Simulation summary

LuSn2, (001)-oriented film, ~8 Å thick, outermost Lu replaced by Sc by HSE12s -> calculated bandgap 0.00 eV
SrRu2O6 (P-31m), manganese substituting for ruthenium, substituted fraction x = 1/6 by HSE -> calculated E_gap (HOMO-LUMO) 0.060 eV, net magnetic moment of the simulation cell (spin only) 1 Bohr magnetons, largest local magnetic moment (spin contribution) 2.720 Bohr magnetons
Ru2Co3Ni2 (Cm) by GGA-PBEsol -> lattice parameter along the a axis 7.935 Å, b-axis length 3.551 Å, unit-cell parameter c 5.615 Å, crystallographic density Dx 10.53 g cm⁻³, mean nearest-neighbor separation 2.471 Å, lattice angle β of the conventional cell 98.16 degrees
CsCl-type RhIn, lead substituting for rhodium, substituted fraction x = 1/16 by HSE -> substitution energy 4.12 eV
SnGe (P-6m2), neutral Sn vacancy (site 3 of 3), 36-atom cell, Ge-rich by SevenNet-0 (machine-learned potential) -> formation enthalpy 1.30 eV
ordered CdSe0.5Te0.5(010) slab (Cm), 4.5-Å-thick slab by r²SCAN -> electron affinity χ 3.38 eV
ZrPt8(100) slab (I4/mmm), 8.4-Å-thick slab by HSE (remark: doubtful: it includes the strain energy of another functional's geometry) -> surface formation energy 2.23 J/m²
IrCoZn6 (Pmm2) by AM05 -> DOS near EF (about ±0.4 eV) 0.437 states/eV per atom
Fe3Ga (Pm-3n), lead substituting for gallium, substituted fraction x = 1/8 by GGA-PBEsol (remark: doubtful) -> net magnetic moment of the simulation cell (spin only) 51.67 Bohr magnetons
Mg3Nb6O11 (P-3m1), Er substituting for Mg (4-fold site), 1 in 6 by r²SCANh -> calculated largest Eg near the Fermi energy 0.677 eV, calculated E_gap (HOMO-LUMO) 0.000 eV
CaPb2SnTe3S (Pm) by HSE -> volume 32.1 Å³ per atom
TaW3Mo4 (Pmmm), Re substituting for W (site 2 of 2), 1 in 12 by GGA-PBEsol -> DOS near EF (about ±0.4 eV) 0.493 states/eV per atom
PtAgCu2(100) slab (I4/mmm), 4.0-Å-thick slab by HSE03 (remark: doubtful: it includes the strain energy of another functional's geometry) -> surface formation energy 1.25 J/m²
Hf3Zr2Mn(100) slab (Cmmm), 4.9-Å-thick slab by TM -> DOS near EF (about ±0.2 eV) 1.298 states/eV per atom
Cs2KRbTeSe5 (Cm) by optPBE-vdW -> me* 0.59 m_0
CaMgCu2P2(11-20) slab (P-3m1), 5.9-Å-thick slab by r²SCAN -> surface formation energy 1.16 J/m²